First-principles data

Formula	System	Functional	Remark	E_vac − E_VBM [eV]
Ga2TeSe	2D sheet, 180°-twisted bilayer, Se-on-Ga stacking	r2SCAN+D3(BJ)	doubtful	5.0
Te2As2S	2D sheet, parallel bilayer, Te-on-As stacking	rVV10	-	5.1